Nb₁₂Cu₃Pb [Fm3̄, #202] | r2SCAN+SOC (remark: doubtful: it includes the strain energy of another functional's geometry) | energy of mixing from Nb3Cu and Nb3Pb in the Pm-3n structure 33.42 meV/atom
Nb₆CuPb [Pm3̄, #200] | r2SCAN+SOC (remark: doubtful: it includes the strain energy of another functional's geometry) | energy of mixing from Nb3Cu and Nb3Pb in the Pm-3n structure 62.04 meV/atom